r2SCAN+rVV10 gives Ga4NiTi5 (P4/mmm) a density of states within about 0.2 eV of the Fermi energy of 0.744 states/eV per atom.
PBEsol+DMFT predicts that the (11-20) surface plane of PtFe5 (R-3m) (film thickness 3.9 Å) (remark: not the ground state) has a highest long-lived on-site d-electron moment in the paramagnetic (PM) phase of 2.796 Bohr magnetons and a maximum equal-time d-shell moment of 2.939 Bohr magnetons.
HSE06 gives the (010) surface of SrInSn4 (Immm) (14.0 Å film) a theoretical band gap of 0.00 eV.
PBEsol gives the (110) surface plane of tetragonal YSi2 (film thickness 8.3 Å) a surface energy of 0.89 J/m^2.
WC predicts that the (11-20) surface plane of CrTl2F6 (P-3m1) (film thickness 8.7 Å) (remark: doubtful: it includes the strain energy of another functional's geometry) has a surface energy of 0.27 J/m^2.
r²SCAN predicts that zinc substituting for gallium in Ga3MnBa (P4/mmm) (1/18 substitution) (remark: doubtful) has a substitutional energy of 0.79 eV.
r²SCAN gives a neutral missing vanadium atom in ZnPd2V (P4/mmm) (32-site supercell) a density of states within about 0.4 eV of the Fermi energy of 0.681 states/eV per atom.
PET-OMAD-S (machine-learned potential) gives ordered AgAl0.75Ga0.25Se2 (P1) a polycrystalline transverse sound velocity of 1.785 km/s and a θD^el of 207.2 K.